With rev-vdW-DF2//r2SCAN+rVV10, we obtain for the reaction SiH3CH3(g) → SiH2CH3* + H* (dissociative adsorption) at two neighbouring atoms of a step's edge (bare Si and bare Si) on stepped silicon (001)-(2×1) surface, nonrebonded SB edge structure, all other surface sites capped by H (4.73 nm² surface cell) (remark: r2SCAN+rVV10 missed its lab check on barriers; a spin crossing wasn't calculated) an activation barrier (from the adsorbed state) of 0.16 eV, a transition-state energy (relative to the separated reactants) of -0.31 eV, a reverse barrier of 2.06 eV and an overall barrier (largest rise from any state to a later one) of 0.16 eV.
Calculations on the reaction O-H* + Si(OH)(OtBu)3 → O-Si(OtBu)3* + H2O (Si(OH)(OtBu)3 = tris(tert-butoxy)(hydroxy)silane) on methylated amorphous SiO2 with 2.8 × 10¹⁴ Si-CH3/cm² and 1.4 × 10¹⁴ OH/cm² (SiOCH model) (1.45 nm² supercell) with HSE06-D3(BJ)//r2SCAN+rVV10 (remark: r2SCAN+rVV10 missed its lab check on barriers; one patch of a glass that a learned potential made; the slab may have a lower form) yield an activation barrier (from the adsorbed state) of 1.73 eV and a transition-state energy (relative to the separated reactants) of 0.54 eV.